Computed values

Compound	Symmetry	Method	Result
scandium hafnium telluride (ScHfTe<sub>4</sub>)	P2/m, No. 10	r²SCAN+rVV10	interband ε<sub>2</sub> at 0.5 eV 21; interband ε<sub>2</sub> at 0.75 eV 11; interband ε<sub>2</sub> at 1 eV 5.2; interband ε<sub>2</sub> at 1.25 eV 4.2; interband ε<sub>2</sub> at 1.5 eV 7.7; interband ε<sub>2</sub> at 2 eV 14
Mn-Cu-Zn compound MnCu<sub>8</sub>Zn<sub>6</sub>	R-3, No. 148	r2SCAN	net magnetization 0.29 μB per atom
erbium oxyfluoride	R-3m, No. 166	r2SCAN	erbium 5d occupation number per atom 1.1; normalized first moment of the occupied Er 5d projected density of states about the VBM -2.61 eV; oxygen 2p occupation number per atom 4.9; normalized first moment of the occupied O 2p projected density of states about the VBM -1.19 eV; fluorine 2p occupation number per atom 5.6; normalized first moment of the occupied F 2p projected density of states about the VBM -4.03 eV
K4NaH5	R-3m	r2SCAN	average electron effective mass 0.54 m₀
cobalt manganese oxide (Co<sub>3</sub>MnO<sub>8</sub>)	P6<sub>3</sub>mc, No. 186	HSE06	size of the largest magnetic moment inside any manganese atomic sphere 2.66 μB; size of the largest magnetic moment inside any cobalt atomic sphere 0.91 μB; size of the largest magnetic moment inside any oxygen atomic sphere 0.12 μB
La-Pd-Zn-Al compound La<sub>2</sub>PdZn<sub>3</sub>Al<sub>4</sub>	P-4m2, No. 115	r2SCAN	R at λ = 450 nm 54 %; R at λ = 550 nm 57 %; R at λ = 633 nm 58 %; R at λ = 650 nm 57 %
NaCo₂(SO₃)₂(OH)·H₂O	P1̄	r²SCAN+U+rVV10	density-of-states mass of conduction electrons 11 m₀; conduction band effective density of states N<sub>c</sub> at 300 K 9.8e+20 per cm³; gap to the next-higher conduction band in the same spin channel 0.08 eV; E<sub>CBM</sub>(opposite spin) − E<sub>CBM</sub> 0.15 eV; hole effective mass 6.2 m₀; in-plane effective mass of holes 5.9 m₀
Sc-Sn compound Sc<sub>5</sub>Sn<sub>4</sub>	P6<sub>3</sub>/mcm, No. 193	r2SCAN	D(E<sub>F</sub>) 0.66 per eV per atom